- AgRaBr3 (C2/m): r²SCAN+rVV10 average volume per atom 34.3 Å3/atom